First-principles data

hexagonal delafossite ScCuO2, under +1.12% shear between [0001] and [11-20] by mBJ -> computed electronic band gap 2.46 eV; vs experimental value: unstrained ScCuO2 (phase not stated): optical gap 3.3 eV
WAu5 (P2/m, monoclinic) by HISS -> computed electronic band gap 0.00 eV
wurtzite BN, under +1.12% shear between [1-100] and [11-20] by HISS -> computed electronic band gap 7.24 eV; vs experimental value: unstrained BN (phase not stated): band gap 6.4 eV (300 K, indirect)
Cs5AuO2Te (P4/mmm, tetragonal) by RS-DDH -> computed electronic band gap 3.20 eV